{"formula": "AgLiMgY", "sg": "Pmm2", "case": "superlattice with 2/2 periodicity", "xc": "DFT (r2SCAN)", "average distance between Li and its 8 nearest neighbours [Å]": 3.030}